Calculations on Pb2CaNAs [P4/mmm] with hybrid DFT (HSE06) yield a calculated band gap of 0.00 eV.

Calculations on rhombohedral indium gallium aluminum antimonide In₂Ga₄AlSb₇ [R3m] (+4.5% biaxial strain in the (11-20) plane, other dimensions held) with DFT (r2SCAN) yield a calculated band gap of 0.00 eV.